Q: What does PBEsol give for monoclinic AlB3PSbAs2 (No. 8)?
A: The volume is 16 Å³ per atom.

Q: What does RS-DDH give for a neutral vacant H site in cubic K2LiAlH6 (40-atom simulation cell)?
A: The calculated gap between filled and empty levels is 1.878 eV, the net spin moment of the cell is 1 μB and the largest spin moment on one atom is 0.089 μB.